[PET-OMat-S (machine-learned potential)] Fe2PtPd [P4/mmm, no. 123]: formation energy = -0.1 eV per atom